Crystal & Space group & System & Functional & Total indium spin population [electrons] & Total nitrogen spin population [electrons] & Total oxygen spin population [electrons] \\
\hline
bixbyite In$_{2}$O$_{3}$ & #206 & N$_{\mathrm{i}}$ center, q = +1, S = 1, approximate C1 symmetry & HSE06 & 0.06 & 1.13 & 0.81 \\